DFT-PBEsol run on ZnAl2Mo3V6 (Immm) finished: average bond length from Zn to its 8 closest atoms = 2.600 Å
DFT-PBEsol run on Ba2Cd2Au4ZnAg (C222) finished: average bond length from Zn to its 8 closest atoms = 2.894 Å